* β-Si3N4(0001) surface with 6.0 OH and 6.0 NH groups per nm², Ti atom (in C8H25N4Ti; bonded to 4 N, and to O of the surface) of reacted Ti(NMe2)4 (turned into C8H25N4Ti (with H from the slab, on O)), adsorption density 0.67 nm⁻²: HSE06 ΔSCF on r²SCAN+rVV10 geometries (remark: its lab check passed, but had no case like this; the surface is metastable, as it has a lower form; its calibration, in a metal, may not carry over; other products may be lower; less sure for a transition metal in a compound) Ti 2p3/2 BE (vs. E_vac of the adsorbate-free surface, one-point calibration to experiment) 461.24 eV
* bare C54-TiSi2(001), surface Ti atom (bonded to 7 Si, and to Br of the adsorbate; level with the adsorbate-free surface's top heavy atom) beside adsorbed atomic Br, coverage 0.64 per nm²: r²SCAN ΔSCF on r²SCAN+rVV10 geometries (remark: its lab check passed, but had no case like this; the thin slab distorts; the surface is metastable, as it has a lower form; includes a rearrangement of the slab; its calibration, in a metal, may not carry over; a bond of the surface opens) Ti 2p3/2 BE (vs. EF, one-point calibration to experiment) 454.01 eV
* bare anatase TiO2(101), surface Ti atom (bonded to 5 O, and to N of the adsorbate; 0.3 Å below the adsorbate-free surface's top heavy atom) beside the adsorbed product of the step Ta(NMe2)5 → Ta(NMe2)4* + NMe2*, coverage 0.86 per nm²: PBEsol ΔSCF on r²SCAN+rVV10 geometries (remark: its lab check passed, but had no case like this; its calibration, in a metal, may not carry over; the product may have lower forms; less sure, as electrons probably drifted into a level that the hole pulls down; less sure for a transition metal in a compound) Ti 2p3/2 BE (vs. E_vac of the adsorbate-free surface, one-point calibration to experiment) 462.39 eV
* a-HfO2 between two TiN(001) contacts, Ti atom (bonded to 6 N at 2.08 to 2.22 Å; bonded to the added N; in the electrode's outer plane) at interstitial N (2.2 Å into the amorphous HfO2 from the electrode's outer plane) in a stack: LAK ΔSCF on r²SCAN geometries (remark: atoms' shifts narrowly missed their lab check; one small model of the interface; the stack has a lower, rebuilt form; includes a wider rearrangement of the stack) Fermi-level-referenced Ti 2p3/2 binding energy (calibrated with one measured line) 455.40 eV, Ti 2p binding energy shift with respect to the average peak position within the electrode without the defect 0.35 eV
* adsorbate-free Pt (111) facet, Ti atom (in C6H18N3Ti; bonded to 3 N, and to 3 Pt of the surface) of the adsorbed product of the step Ti(NMe2)4 → Ti(NMe2)3* + NMe2*, adsorption density 0.94 nm⁻²: r²SCAN ΔSCF on r²SCAN+rVV10 geometries (remark: its lab check passed, but had no case like this; the program warned about the relaxation's electronic state; its calibration, in a metal, may not carry over; the product may have lower forms; less sure for a transition metal in a compound) Ti 2p3/2 BE (vs. EF, one-point calibration to experiment) 455.02 eV
* Ru(0001), with a quarter layer of O in hcp hollows (2×2), Ti atom (bonded to 4 F, and to O of the surface) of intact adsorbed TiF4, coverage 0.99 per nm²: RPBE ΔSCF on r²SCAN+rVV10 geometries (remark: its lab check passed, but had no case like this; its calibration, in a metal, may not carry over; a bond of the surface opens; less sure for a transition metal in a compound) Ti 2p3/2 BE (vs. EF, one-point calibration to experiment) 456.44 eV